Computed values

α-Al2O3 (R-3c), Ge on Al's site, charge -2, spin 1/2, about C3 symmetry, nucleus: Al with 6 O at 1.86 to 1.97 Å, 3.21 Å from the atom with the most spin | DD-PBE0 on HSE06 geometries (remark: this charge is never the stable one) | aluminum-27 nuclear quadrupole coupling eQV_zz/h: 2.66 MHz | integrated spin magnetization in the atom's Voronoi volume: 0.000 electrons